## AgFeO2 in Cmcm, orthorhombic, uniaxially strained by +3% along [100], zero transverse strain
PBE results
remark: doubtful
stress along the uniaxial loading direction (positive for tension): 4.902 GPa

## CaPb3 in Pm-3m, cubic, keeping the LaPb3 lattice
MACE-MPA-0 (machine-learned potential) results
bulk modulus: 35 GPa

## MoAg in Cmmm, orthorhombic
PBEsol results
DOS within ~0.2 eV of E_F: 0.671 states/eV per atom
average electron speed at the Fermi level: 5.652 10⁵ m/s
modulus of rigidity (Hill average): 58.02 GPa
modulus of elasticity (Hill average): 158.4 GPa
isotropic Poisson ratio (VRH): 0.365
longitudinal sound speed in the polycrystalline material: 5.040 km/s

## SrCaPb2O6 in P4/mmm, tetragonal
MACE-MPA-0 (machine-learned potential) results
lowest zone-center optical phonon frequency (negative if imaginary): -217.8 cm-1

## SnGe13 in Cm, monoclinic
PBE results
V/N: 24.8 A^3/atom

## InS in I4/mcm, tetragonal, ε_[110] = +2.25%, uniaxial
r²SCAN results
strain averaged over the two transverse directions: -0.589 %

## Co3Cu3Sn2 in Pmm2
PBEsol results
magnetization M: 0.23 μB per atom

## In3PAsSb in P3m1, trigonal, [1-100]–[0001] shear strain: +4.5%
PBEsol results
E_strained − E_unstrained: 3.935 meV per atom
τ: 0.953 GPa